Calculated properties

crystal & space group & system & method & result \\
\hline
Zr$_2$Pt$_2$GaBi & I-42d & Hg-on-Ga substitution, 1 in 4 & r2SCAN & a 6.376 Å; unit-cell parameter c 12.75 Å; ⟨d$_{NN}$⟩ (dopant site, 4-fold coordination) 2.826 Å; volumetric strain based on volume per atom 1.189 % \\
MoSi$_2$ & Pnma & Re-on-Mo substitution, 25% Re & r2SCAN & a 6.088 Å; b-axis lattice constant 3.307 Å; unit-cell parameter c 8.324 Å; ⟨d$_{NN}$⟩ (dopant site, 9-fold coordination) 2.580 Å; volumetric strain based on volume per atom -0.779 % \\
Rb$_3$MgH$_5$ & I4/mcm & Sb-on-Mg substitution, 1 in 4 & r2SCAN & a 7.974 Å; unit-cell parameter c 12.39 Å; ⟨d$_{NN}$⟩ (dopant site, 4-fold coordination) 2.017 Å; volumetric strain based on volume per atom 3.032 % \\
BaAu$_2$F$_{12}$ & P-4m2 & - & HSE06+D3 & a 6.292 Å; unit-cell parameter c 6.742 Å; calculated density 4.724 g/cm3; mean nearest-neighbor separation 1.961 Å; average distance from Au to its 6 nearest neighbors 1.904 Å \\
Ge$_2$SbS$_3$ & P-1 & - & r2SCAN+rVV10 & a 3.563 Å; b-axis lattice constant 7.526 Å; unit-cell parameter c 10.54 Å \\
YbCrO3 & Pnma & F substituting for O (5-fold site), 1 in 24 & PBEsol & a 5.536 Å; b-axis lattice constant 7.397 Å; unit-cell parameter c 5.126 Å; ⟨d$_{NN}$⟩ (dopant site, 2-fold coordination) 2.090 Å; volumetric strain based on volume per atom 0.906 % \\
wurtz-stannite MgCu$_2$SiS$_4$ & - & Re-on-Cu substitution, 1 in 8 & HSE06 & a 7.529 Å; b-axis lattice constant 6.524 Å; unit-cell parameter c 6.196 Å; ⟨d$_{NN}$⟩ (dopant site, 4-fold coordination) 2.355 Å; volumetric strain based on volume per atom 0.239 % \\
Rb$_2$AgBiCl$_6$ & I4/m & - & r2SCAN & a 7.408 Å; unit-cell parameter c 11.00 Å \\